First-principles data

Within r²SCAN, Al₅N₂P₂As in Imm2 is found to have a lowest zone-center optical phonon frequency (negative if imaginary) of 96.14 1/cm, a ⟨ε∞⟩ of 7.104 and a static refractive index n(0) averaged over directions of 2.665.